Calculated properties

r2SCAN predicts that the (1 0 0) tetragonal TiBaSi2O7 surface [P4bm] has a specific surface energy of 1.0 J/m^2.

r2SCAN+rVV10 gives the (2 0 1) tetragonal thorium disulfide surface [P4/nmm] a specific surface energy of 0.6 J/m^2.

r2SCAN predicts that the (20-21) hexagonal ordered Sn0.5Si0.5 surface [P6_3mc] (remark: may be polar) has a specific surface energy of 1.0 J/m^2.

r2SCAN gives the (0001) hexagonal BiSn5Rh6 surface [P-6] (terminated at a different atomic plane) a specific surface energy of 1.0 J/m^2.

r2SCAN predicts that the (111) surface of Sc3AlO [Pm-3m] has a specific surface energy of 1.4 J/m^2.

r2SCAN predicts that the (1 1 2) tetragonal GaMgLi2 surface [P4/nmm] has a specific surface energy of 0.8 J/m^2.

r2SCAN predicts that the (1 1 1) tetragonal InZn2Ti surface [P4/mmm] has a specific surface energy of 1.4 J/m^2.

r2SCAN gives the (10-10) hexagonal AuCu4Ca surface [P-6m2] (terminated at a different atomic plane) a specific surface energy of 1.2 J/m^2.

r2SCAN+rVV10 predicts that the (3 3 1) cubic cobalt mononitride surface [F-43m] has a specific surface energy of 1.8 J/m^2.

r2SCAN predicts that the (111) surface of MgIrIn [P42/mmc] has a specific surface energy of 1.4 J/m^2.

PBEsol predicts that the (1 1 2) orthorhombic NiReTaB2 surface [Imm2] (NM calculation) has a specific surface energy of 3.2 J/m^2.

r2SCAN+rVV10 gives the (40-41) rhombohedral Au3Ag3Ge10P12 surface [R3m] (remark: may be polar) a specific surface energy of 1.0 J/m^2.

r2SCAN predicts that the (211) surface of Ba4Pd6Sb17 [I-43m] (remark: perhaps lowered by a distortion) has a specific surface energy of 0.1 J/m^2.

r2SCAN gives the (0 1 1) orthorhombic BiRbF4 surface [Ama2] (remark: perhaps lowered by a distortion) a specific surface energy of 0.2 J/m^2.

r2SCAN gives the (0 0 1) monoclinic Ti2PoO6 surface [C2] (remark: perhaps lowered by a distortion) a specific surface energy of 0.8 J/m^2.

r2SCAN predicts that the (02-21) rhombohedral Al4LiNa11F24 surface [R-3] (remark: perhaps lowered by a distortion) has a specific surface energy of 0.8 J/m^2.